{"formula": "silicon", "case": "Au_{Si}–Sb_{Si}, charge +1, spin 1/2, about Cs symmetry, nucleus: Si with 3 Si at 2.31 to 2.40 Å and 1 Au at 2.41 Å, 4.02 Å from the atom with the most spin, mean of 2 alike", "xc": "r2SCAN on HSE06 geometries", "remark": "the ground state is unsure; the isotropic part lacks core polarization", "²⁹Si isotropic hf coupling (A_xx + A_yy + A_zz)/3 [MHz]": -13.4, "²⁹Si anisotropic HFCC A_aniso (A∥ = A_iso + 2A_aniso) [MHz]": -6.37}
{"formula": "amorphous 3:1:1 indium-gallium-zinc oxide", "case": "O atom (bonded to 1 In, 1 Ga and 2 Zn; to 1 In, 1 Ga and 1 Zn without the defect; 3.51 Å from the defect) at an O vacancy (charge +2; the missing O was bonded to 4 In; nearest metals In at 2.2 Å, In at 2.4 Å, In at 2.5 Å, In at 2.8 Å and Zn at 3.3 Å)", "xc": "HSE06 on r2SCAN geometries", "remark": "such values missed their lab check; a learned potential made the glass; includes a lasting rearrangement of the glass", "C_Q(¹⁷O) [MHz]": 3.91}
{"formula": "Al2O3 (amorphous, 7.2 surface OH per nm²)", "case": "N atom (bonded to 2 C and Ta, and to Al of the surface) of intact adsorbed Ta(NMe2)5, coverage 0.45 per nm²", "xc": "HSE06 ΔSCF on r2SCAN+rVV10 geometries", "remark": "its lab check passed, but had no case like this; one small patch, and a learned potential made the glass; the surface is metastable, as it has a lower form; partly dissociated, with a bond stretched by over 18%; at best metastable, as a reacted form is lower; a bond of the surface opens", "N 1s BE (vs. E_vac of the adsorbate-free surface, one-point calibration to experiment) [eV]": 403.21}
{"formula": "uncovered (110) face of tantalum", "case": "Si atom (in SiH; bonded to H, and to 4 Ta of the surface) of reacted SiH2I2 (split into SiH (on Ta), H (on Ta) and 2 × I (on Ta)), coverage 0.81 per nm²", "xc": "r2SCAN ΔSCF on r2SCAN+rVV10 geometries", "remark": "not checked against measurements; other products may be lower", "work-function-corrected Si 2p3/2 BE shift (adsorbate-free surface Φ added) relative to Si coordinated by 2 H and 2 I in gas-phase SiH2I2 [eV]": -4.91, "Si 2p3/2 initial-state CLS (vs. Si bonded to 2 H and 2 I in gas-phase SiH2I2, adsorbate-free surface work function added) [eV]": -1.79, "final-state (screening) part of the Si 2p3/2 shift (relative to Si bonded to 2 H and 2 I in gaseous SiH2I2, after adding the adsorbate-free surface's work function) [eV]": -3.12}
{"formula": "amorphous In-Ga-Zn oxide (In:Ga:Zn = 2:1:3)", "case": "Ga atom (bonded to 4 O; 3.18 Å from the defect) at an O vacancy (charge 0; the missing O was bonded to 2 In, 1 Ga and 1 Zn; nearest metals In at 2.3 Å, In at 2.4 Å, Zn at 2.5 Å, Ga at 3.0 Å and Zn at 3.2 Å)", "xc": "DFT-r2SCAN", "remark": "not checked against measurements; a learned potential made the glass; with the core hole its sign may differ", "initial-state contribution to the Ga 1s binding energy shift from the average over Ga atoms in the defect-free film [eV]": 0.42, "Ga 1s binding energy shift without final-state effects, relative to the same atom in the absence of the defect [eV]": 0.22}
{"formula": "cubic CdMg3Te4", "sg": "P-43m, no. 215", "case": "Ir_{Cd}, an ordered alloy", "xc": "r2SCAN+rVV10 with HSE06 band edges", "remark": "spin-orbit coupling matters here, and is left out; less sure for a partly filled d or f shell; the host's gap may be too narrow", "(+1/0) charge transition level above the VBM [eV]": 0.80, "(+1/0) charge transition level below the CBM [eV]": 1.95, "(0/-1) charge transition level above the VBM [eV]": 2.12, "(0/-1) charge transition level below the CBM [eV]": 0.63}
{"formula": "monoclinic zirconium dioxide", "case": "Se_{O}, on the O site with 3 Zr neighbours at a mean 2.09 Å, net spin 1 μB at charge +3 and 0 μB at charge +2", "xc": "HISS", "remark": "it has rearranged away from the named sites; one charge is never the lowest (negative U); such barriers missed their lab check, and real ones can be far lower", "Marcus-theory energy barrier to electron capture, initial charge +3 [eV]": 2.40}
{"formula": "α-cristobalite SiO2(101) slab bearing 4.9 single silanols (≡Si-OH) per square nanometer of surface", "case": "band of the Si-O stretch of OH bonded to Hf and Si (one mode per cell) at the reacting site before the step O-HfCl3* + MeOH → O-HfCl2(OMe)* + HCl (earlier: HfCl4 binds at O-H and loses Cl as HCl), 1.6 nm² cell", "xc": "rev-vdW-DF2", "remark": "such values missed their lab check in r2SCAN+rVV10; less sure, as it couples to atoms that were held", "harmonic vibrational frequency [cm⁻¹]": 800}
{"formula": "*Co(CH2CHCH2) → *Co + *CH2CHCH2 on CoSi2(110), Co/Si-terminated", "xc": "RPBE//rev-vdW-DF2", "activation barrier relative to the adsorbed reactant [eV]": 0.43}
{"formula": "Ge(100)-(2×1) with every dimer capped by one OH and one H, the OH groups aligned on one side of the row", "case": "N atom (in F2N; bonded to 2 F, and to Ge of the surface) of reacted NF3 (split into F2N (on Ge) and F (on Ge)), coverage 0.78 per nm²", "xc": "r2SCAN on r2SCAN+rVV10 geometries", "remark": "other products may be lower; less sure, as electrons probably drifted into a level that the hole pulls down", "Q_Bader of N (final state, incl. core-hole charge) [e]": -0.01, "increase in the adsorbate's Bader electron population with the core hole (an overestimate of the charge transfer)": 0.55}
{"formula": "amorphous 1:1:2 indium-gallium-zinc oxide", "case": "O atom (neighbours Zn at 1.97 Å (which has 4 O), Zn at 2.03 Å (4 O), In at 2.08 Å (5 O), In at 2.15 Å (5 O)), defect-free, quenched sample 8", "xc": "LAK ΔSCF on r2SCAN geometries", "remark": "not checked against measurements; a learned potential made the glass", "O 1s chemical shift in binding energy, referenced to the average of all O sites in the defect-free film [eV]": -0.03}
{"formula": "the aqueous cleavage of the Si-Si bond of SiH(OSiH3)(SiH3)-SiH3 (a cluster model of silicon's native oxide) by NH2O⁻", "case": "3 further explicit waters, etchant at 1 mol/L, associative path", "xc": "ωB97M-V/C-PCM//B3LYP-D4", "remark": "this method missed its lab check; the change with temperature is unreliable", "log₁₀(k_TST/s⁻¹) per bond (80 °C, [etchant] = 1 M)": 5.6}
{"formula": "zinc-blende AlAs", "sg": "F-43m", "case": "Be on Al's site next to a vacancy of As, in its lowest form at each charge", "xc": "DFT-r2SCAN", "remark": "not checked against measurements", "(+2/0) charge transition level above the VBM [eV]": 0.40, "pressure derivative of the (+2/0) level position above the valence-band maximum [meV/GPa]": -88, "pressure coefficient of the depth of the (+2/0) charge transition level below the conduction band edge [meV/GPa]": 68}
{"formula": "Ta(N(CH3)2)4(NH2)(ads) → Ta(N(CH3)2)3(NH2)(ads) + N(CH3)2(ads) on the N-terminated ε-TaN(10-11) surface", "xc": "rev-vdW-DF2", "remark": "this method puts whole depositions too far uphill", "ΔE of reaction with adsorbates at infinite separation [eV]": -2.33}
{"formula": "non-crystalline As2Se3", "case": "one NO molecule, at one cell's bottleneck, centred 2.4 Å from the nearest atom of the undisturbed glass, closest contact N to Se 2.61 Å", "xc": "PBE0-D3(BJ) on r2SCAN+rVV10 geometries", "remark": "not checked against measurements; a learned potential made the glass; the search can miss sites where the gas takes an electron or reacts", "overall permeation barrier along the optimal minimum-energy path (MEP) through the glass, referenced to the isolated gas species [eV]": 0.61, "migration barrier from the lowest-energy site to the highest saddle point on the most favorable path through the glass [eV]": 0.77}
{"formula": "Al2O3 on SiO2 (both amorphous)", "case": "O atom (bonded to 2 Al at 1.71 to 1.72 Å with an angle of 167°; 3.3 Å from the defect's centre; 4.7 Å into the amorphous Al2O3 from the interface) at an O vacancy with added 2 H (charge +4; 2.0 Å into the amorphous Al2O3 from the interface) in a stack", "xc": "DFT-HSE06", "remark": "one small model of the interface; includes a wider rearrangement of the stack; an unsure alignment; atoms move off their sites; the passivant doesn't stay bonded at the defect", "oxygen partial atomic charge (IAO scheme, ground state) [e]": -0.92}